crystal & method & remark & base-10 logarithm of an upper limit to the limiting high-pressure rate constant k∞ in cm³ molecule⁻¹ s⁻¹ at 100 °C & base-10 logarithm of an upper limit to the limiting high-pressure rate constant k∞ in cm³ molecule⁻¹ s⁻¹ at 200 °C & base-10 logarithm of an upper limit to the limiting high-pressure rate constant k∞ in cm³ molecule⁻¹ s⁻¹ at 300 °C & base-10 logarithm of an upper limit to the limiting high-pressure rate constant k∞ in cm³ molecule⁻¹ s⁻¹ at 400 °C \\
\hline
gas-phase conversion of TaH₃F₂ to TaH₄F via protonolysis by H₂ with release of HF & collision-limit rate theory on PBE0-D3(BJ)//ωB97X-D3(BJ) & the same calculation in ωB97M-V missed its lab check on rates; no saddle was found, and the real rate may be far lower & -37.8 & -31.3 & -27.1 & -24.1 \\